First-principles data

Crystal & Space group & Case & Theory & Result \\
\hline
rhombohedral InN$_4$Sc$_2$Y & R3m & - & DFT-PBE & lattice constant a 3.314 Å; lattice constant c 31.98 Å; density 5.728 g/cm³; mean distance to the nearest neighbour 2.309 Å \\
tetragonal CoCuNb$_2$ & P4/mmm & -3% uniaxial strain along [110] & DFT-PBE & lattice constant a 2.756 Å; lattice constant c 7.713 Å; density 8.752 g/cm³; mean distance to the nearest neighbour 2.659 Å; shortest distance from Co to its first shell of neighbours 2.627 Å; longest distance from Co to its first shell of neighbours 2.756 Å \\
Mo3 Re1 S7 Se1 & P3m1, trigonal & - & PBE+D3(BJ) & lattice constant a 3.169 Å; lattice constant c 24.08 Å; density 6.166 g/cm³; mean distance to the nearest neighbour 2.409 Å; shortest distance from Re to its first shell of neighbours 2.390 Å; longest distance from Re to its first shell of neighbours 2.391 Å \\
orthorhombic Ag$_3$W$_4$ & Fmm2 & - & DFT-r2SCAN & lattice constant a 3.157 Å; lattice constant b 4.426 Å; lattice constant c 32.84 Å; density 15.33 g/cm³; mean distance to the nearest neighbour 2.718 Å; shortest distance from Ag to its first shell of neighbours 2.718 Å \\